compound  symmetry  method  main peak position of the TDDFT energy-loss function [eV]
SrSi4O9  P-6c2, #188  time-dependent LDA  27.3